With r2SCAN+rVV10, we obtain for Cs2UHfS6 (R-3m) an average QTAIM charge of Cs of 0.83 e, an average QTAIM charge of U of 2.17 e, an average QTAIM charge of Hf of 2.22 e and an average QTAIM charge of S of -1.01 e. Calculations on CdI2-type silicon disulfide with r2SCAN+rVV10 yield an average QTAIM charge of Si of 2.55 e and an average QTAIM charge of S of -1.28 e. With r2SCAN+rVV10, we obtain for C13H15IO4 (P1) an average QTAIM charge of C of 0.23 e, an average QTAIM charge of H of 0.10 e, an average QTAIM charge of O of -1.12 e and an average QTAIM charge of I of 0.04 e. With DFT-r2SCAN, we obtain for Ba3CaPd8 (R3m) an average QTAIM charge of Ba of 1.15 e, an average QTAIM charge of Ca of 1.39 e and an average QTAIM charge of Pd of -0.61 e. Calculations on La3Ag2Zn7 (R-3m) with DFT-r2SCAN yield an average QTAIM charge of La of 1.24 e, an average QTAIM charge of Ag of -0.55 e and an average QTAIM charge of Zn of -0.37 e. Calculations on CaLa3S4 (Pm-3m) with r2SCAN+rVV10 yield an average QTAIM charge of Ca of 1.46 e, an average QTAIM charge of La of 1.60 e and an average QTAIM charge of S of -1.57 e. With DFT-r2SCAN, we obtain for CuInAl (P4/nmm) an average QTAIM charge of Cu of -1.61 e, an average QTAIM charge of In of 0.17 e and an average QTAIM charge of Al of 1.44 e. Calculations on Y3Ir3Al (Cmcm) with DFT-r2SCAN yield an average QTAIM charge of Y of 1.68 e, an average QTAIM charge of Ir of -2.22 e and an average QTAIM charge of Al of 1.63 e. With DFT-r2SCAN, we obtain for La5AuAl19 (I4mm) an average QTAIM charge of La of 1.36 e, an average QTAIM charge of Au of -3.07 e and an average QTAIM charge of Al of -0.20 e. With DFT-r2SCAN, we obtain for TaFeNiPt (Pmmm) an average QTAIM charge of Ta of 1.38 e, an average QTAIM charge of Fe of 0.16 e, an average QTAIM charge of Ni of -0.27 e and an average QTAIM charge of Pt of -1.27 e. With DFT-r2SCAN, we obtain for ThPa2O7 (R-3m) an average QTAIM charge of Th of 2.77 e, an average QTAIM charge of Pa of 3.01 e and an average QTAIM charge of O of -1.26 e. Calculations on NaDy(SO4)2·H2O (P3121) with DFT-r2SCAN yield an average QTAIM charge of Na of 0.91 e, an average QTAIM charge of Dy of 2.35 e, an average QTAIM charge of H of 0.63 e, an average QTAIM charge of S of 4.10 e and an average QTAIM charge of O of -1.41 e. With DFT-r2SCAN, we obtain for Sr2CuWO6 (I4/m) an average QTAIM charge of Sr of 1.65 e, an average QTAIM charge of Cu of 1.26 e, an average QTAIM charge of W of 3.09 e and an average QTAIM charge of O of -1.27 e. With DFT-r2SCAN, we obtain for Mg2HfS4 (P4122) an average QTAIM charge of Mg of 1.70 e, an average QTAIM charge of Hf of 2.31 e and an average QTAIM charge of S of -1.43 e. With DFT-r2SCAN, we obtain for HfRhAu2 (P4/nmm) an average QTAIM charge of Hf of 1.84 e, an average QTAIM charge of Rh of -0.69 e and an average QTAIM charge of Au of -0.58 e. Calculations on Ti12In3Sn (Pmmm) with DFT-r2SCAN yield an average QTAIM charge of Ti of 0.58 e, an average QTAIM charge of In of -1.70 e and an average QTAIM charge of Sn of -1.84 e.